First-principles data

When sulfur at the oxygen position in cubic spinel CuRh₂O₄ (1 in 16) is calculated with r²SCAN, the doped-site bond distance d_avg, averaged over the 4 nearest neighbours is 2.191 angstrom and the volume change per atom is 2.742 %.
We ran TM on a neutral Y-on-In antisite in YPd9In2 [P4/mmm] (24-atom cell, from the pure elements) (remark: doubtful: it includes the strain energy of another functional's geometry) and found that its defect formation energy is -1.34 eV.
We ran r²SCAN+rVV10 on the (10-10) surface plane of Rh₂Co intermetallic [P-3m1] (6.8 Å film) and found that its net magnetic moment μ is 1.10 μ_B/atom.
We ran PBEsol on ZnScAlSnN₄ [Pm] (remark: doubtful) and found that its average ε_∞ is 6.830 and its long-wavelength refractive index n_∞ averaged over polarisation directions is 2.614.